Computed values

When SrZrTeSe₂ (No. 62) is calculated with r2SCAN+D3, the E_f is -1.73 eV per atom. When Li₂BaGe (No. 59) is calculated with r2SCAN+rVV10, the E_f is -0.48 eV per atom. When Rb₂Ni₅Se₅ (No. 87) is calculated with r2SCAN meta-GGA, the E_f is -0.58 eV per atom. When BiO₂ (No. 141) is calculated with r2SCAN+D4, the E_f is -0.92 eV per atom. We ran r2SCAN meta-GGA on Hg2NI (P63/mmc) and found that its E_f is 0.22 eV per atom. When KBiHfS₄ (No. 25) is calculated with r2SCAN meta-GGA, the E_f is -1.31 eV per atom. When Mg₂ScTaO₆ (No. 146) is calculated with HSE06 hybrid DFT, the E_f is -3.12 eV per atom. We ran r2SCAN meta-GGA on Ca2Ir2Be (C2/c) and found that its E_f is -0.44 eV per atom.